[r²SCAN+rVV10 on r²SCAN geometries] one excess Ag atom in hydrogenated a-SiN at 20 at.% H, averaged over the lowest-energy site in each cell (remark: not checked against measurements; the glass is a bond-switching model; the guest binds to a flaw of the glass in some cells; charge or spin leaves the guest in some cells; inside a band): (2+/1+) defect level above the top of the valence band = -0.38 eV
[RPBE] single Zn adatom at a close-packed step of fcc Co(100): adatom energy at the step bottom relative to the terrace = -0.333 eV
[RPBE on r²SCAN geometries] interstitial In in amorphous Ru70Ta30, atom relaxed after insertion at the largest voids, unweighted mean over sites (remark: not checked against measurements; a learned potential made the glass; other atoms move most in some hops): saddle-point solution energy of the lowest-barrier hop vs. bulk In = 2.39 eV
[PBEsol on r²SCAN geometries] AuAl2 (Fm-3m), Mo dissolved, chemical potentials bounded by the elemental phases or spontaneous vacancy formation, competing compounds not considered (remark: the same calculation in r2SCAN missed its lab check; a moment differs between the k-meshes; may not be converged with the cell's size; this route is in doubt): equilibrium activation energy Q for diffusion via Al vacancies in the Au-rich limit, measured from its lowest-energy site = 2.46 eV, Q (V_Al mechanism, equilibrium, Al-rich, from the most stable site) = 4.02 eV
[a mean-field microkinetic model on optB88-vdW//rev-vdW-DF2 (worse than guessing on published processes)] thermal ALD of MoSi2 on Mo/Si-terminated tetragonal MoSi2(110) from MoI4, then SiH4, then H2, doses: 10 Pa for 2 s then 100 Pa for 10 s then 100 Pa for 10 s, with 5 s purges (remark: this model missed its lab check; growth from the precursor alone may be false; some by-products' volatility is assumed): low-temperature edge of the ALD window for temperatures scanned from 50 to 400 °C = 350 °C, T_max of the ALD window (temperature scan from 50 to 400 °C) = 400 °C
[DFT-HSE06] vacant N site near the boundary between Si3N4 and GaN(1-100), 6.3 Å deep in GaN, measured from interface 2, 4-fold coordinated by Ga (remark: one site in one model): net spin moment of the cell at charge 0 = 1 Bohr magnetons, d_min(Ga–Ga) across the vacancy, q = 0 = 2.91 angstrom, largest atomic Hirshfeld spin population, on Ga, charge state 0 = 0.16 Bohr magnetons
[PBEsol on HSE06 geometries] α-Al2O3, Ca_Al-Zr_Al pair, charge +1, spin 1/2, about C1 symmetry, nucleus: Zr with 6 O at 2.01 to 2.09 Å, part of the defect, 5.37 Å from the atom with the most spin (remark: the isotropic part is numerically unsure by about 3 MHz; the isotropic part lacks core polarization): isotropic hyperfine parameter a for zirconium-91 = 0.73 MHz
[HISS] cubic diamond (C), Al_C-Vac_C pair, μ_tot(q = -1) = 2 μB, μ_tot(q = -2) = 1 μB (remark: this method missed its lab check): (1−/2−) defect level above the top of the valence band = 3.14 eV, (1−/2−) defect level below the bottom of the conduction band = 2.88 eV
[r²SCAN on HSE06 geometries] wurtzite AlN (P63mc), Fe on Al's site, charge +1, spin 2, about C3v symmetry, nucleus: Fe with 4 N at 1.89 to 1.91 Å, part of the defect and with the most spin: Voronoi atomic spin population ρ = 3.442 electrons
[PBEsol ΔSCF on r²SCAN geometries] 4H-SiC (P63mc), Mg on Si's site next to N on C's site, 4H polytype, charge -1, on the Si site with 4 C at 1.88 to 1.89 Å and the C site with 4 Si at 1.88 to 1.90 Å, atom: Si with 1 N at 1.82 Å and 3 C at 1.87 to 1.88 Å, 1.8 Å from the defect (remark: such values missed their lab check; the frozen core may make Si's shifts 10 to 20% too large): Si 2p binding energy shift with respect to the corresponding site in the pristine bulk = 0.22 eV, Si 2p BE shift referenced to the mean over Si sites in the pristine host = 0.20 eV
[DLPNO-CCSD(T)/CBS//B3LYP-D4 plus ωB97M-V/SMD solvation] solution-phase reaction SiF3(SiF3) + H2O2 → SiF3(OSiF3) + H2O (solvent: water), 1 M undissociated species in pure water, implicit solvent only (remark: checked against only a few measurements): Gibbs free energy of reaction at 25 °C = -600.0 kJ/mol
[HSE06-D3(BJ) on r²SCAN+rVV10 geometries] one B atom on a free-standing h-BN monolayer with a single-hexagon pore (six atoms removed), each of the 6 pore-edge atoms saturated by one H, at its landing site: net spin magnetisation = 1 Bohr magnetons, theoretical E_gap(Γ) for a sheet supercell of 72 atoms = 2.78 eV